Calculated properties

| crystal | system | method | remark | BDE at 0 K [eV] |
|---|---|---|---|---|
| the gas-phase dissociation Hf(NMe2)2(OiPr) → Hf(NMe2)(OiPr) + NMe2 | - | B2GP-PLYP-D3(BJ)//ωB97X-D3(BJ) | not checked against measurements | 3.75 |
| gas-phase dissociation RuEt(CO)2 → Ru(CO)2 + C2H5 | - | r2SCAN-D4//ωB97X-D3(BJ) | not checked against measurements | 2.45 |
| NbCl5(CO) → NbCl5 + CO (gas phase) | - | B2GP-PLYP-D3(BJ)//ωB97X-D3(BJ) | not checked against measurements | 0.38 |
| dissociation of CCl2BrI into CClBrI and Cl in the gas phase | - | PBE0-D3(BJ)//ωB97X-D3(BJ) | not checked against measurements | 2.76 |
| fragmentation of LuO into lutetium and oxygen atoms in the vapor phase | - | B2GP-PLYP-D3(BJ)//ωB97X-D3(BJ) | not checked against measurements; includes a large, rough spin-orbit shift; an atom's spin-orbit lowering may be too small | 6.86 |
| the gas-phase dissociation Al2Me6 → AlMe3 + AlMe3 | - | B2GP-PLYP-D3(BJ)//ωB97X-D3(BJ) | not checked against measurements | 0.83 |
| gas-phase dissociation AlCpCl2 → AlCpCl + Cl | - | PBE0-D3(BJ)//ωB97X-D3(BJ) | not checked against measurements | 4.72 |
| gas-phase dissociation Ru(PhEt)(C4H6) → Ru(C4H6) + PhEt | PhEt: ethylbenzene, ligand: butadiene | PBE0-D3(BJ)//ωB97X-D3(BJ) | not checked against measurements | 3.08 |
| the gas-phase dissociation CF3CHO → CF3CO + H | parent molecule: trifluoroacetaldehyde | PBE0-D3(BJ)//ωB97X-D3(BJ) | not checked against measurements | 3.79 |
| dissociation of RhClBr into RhBr and Cl in the gas phase | - | B2GP-PLYP-D3(BJ)//ωB97X-D3(BJ) | not checked against measurements | 2.90 |
| gas-phase dissociation RhMe(CO)2 → RhMe(CO) + CO | - | PBE0-D3(BJ)//ωB97X-D3(BJ) | not checked against measurements | 1.60 |
| the gas-phase dissociation Y(OMe)2 → Y(OMe) + OCH3 | - | r2SCAN-D4//ωB97X-D3(BJ) | not checked against measurements | 4.62 |
| the gas-phase dissociation BMe2(NCO) → BMe(NCO) + CH3 | - | ωB97M-V//ωB97X-D3(BJ) | not checked against measurements | 4.45 |
| dissociation of RuH2 into RuH and H in the gas phase | - | ωB97M-V//ωB97X-D3(BJ) | not checked against measurements | 2.62 |
| the gas-phase dissociation Ta(SiH3)Cl4 → TaCl4 + SiH3 | - | r2SCAN-D4//ωB97X-D3(BJ) | not checked against measurements | 1.83 |
| the gas-phase dissociation GeH3(iBu) → GeH2(iBu) + H | - | CCSD(T)//ωB97X-D3(BJ) | not checked against measurements | 3.61 |
| dissociation of TaHCl3 into TaHCl2 and Cl in the gas phase | - | B2GP-PLYP-D3(BJ)//ωB97X-D3(BJ) | not checked against measurements | 4.64 |
| gas-phase dissociation AlH2(SiMe3) → AlH(SiMe3) + H | - | B2GP-PLYP-D3(BJ)//ωB97X-D3(BJ) | not checked against measurements | 3.39 |
| gas-phase dissociation Nb(NtBu)H → NbH + NtBu | - | ωB97M-V//ωB97X-D3(BJ) | not checked against measurements; unsure, as CCSD(T) disagrees | 5.27 |
| gas-phase dissociation Ti(NMe2)(OH)2 → Ti(NMe2)(OH) + OH | - | CCSD(T)//ωB97X-D3(BJ) | not checked against measurements | 5.47 |
| the gas-phase dissociation Se(tBu)Cl → Se(tBu) + Cl | - | B2GP-PLYP-D3(BJ)//ωB97X-D3(BJ) | not checked against measurements | 2.68 |
| dissociation of ZrCl3(NSi2H6) into ZrCl2(NSi2H6) and Cl in the gas phase | - | B2GP-PLYP-D3(BJ)//ωB97X-D3(BJ) | not checked against measurements | 5.06 |
| the gas-phase dissociation Ni(CO)3(PMe3) → Ni(CO)3 + PMe3 | - | PBE0-D3(BJ)//ωB97X-D3(BJ) | not checked against measurements | 1.46 |
| the gas-phase dissociation MoS2 → MoS + S | - | B2GP-PLYP-D3(BJ)//ωB97X-D3(BJ) | not checked against measurements; spin-contaminated | 5.01 |
| IrCl(CO) → IrCl + CO (gas phase) | - | ωB97M-V//ωB97X-D3(BJ) | not checked against measurements | 2.38 |
| gas-phase dissociation GaCl3(py) → GaCl3 + pyridine | py: pyridine | r2SCAN-D4//ωB97X-D3(BJ) | not checked against measurements | 1.51 |
| dissociation of RuClBr2 into RuClBr and Br in the gas phase | - | B2GP-PLYP-D3(BJ)//ωB97X-D3(BJ) | not checked against measurements | 2.05 |
| the gas-phase dissociation GaBr3(CO) → GaBr3 + CO | - | B2GP-PLYP-D3(BJ)//ωB97X-D3(BJ) | not checked against measurements | 0.30 |
| the gas-phase dissociation SiH2F(NsBu2) → SiHF(NsBu2) + H | - | PBE0-D3(BJ)//ωB97X-D3(BJ) | not checked against measurements | 3.81 |
| dissociation of LaCl2Br into LaCl2 and Br in the gas phase | - | r2SCAN-D4//ωB97X-D3(BJ) | not checked against measurements | 4.66 |
| dissociation of P2H4 into PH2PH and H in the gas phase | parent molecule: diphosphane | CCSD(T)//ωB97X-D3(BJ) | not checked against measurements | 3.32 |
| dissociation of MoSCl2 into MoCl2 and S in the gas phase | - | ωB97M-V//ωB97X-D3(BJ) | not checked against measurements | 4.41 |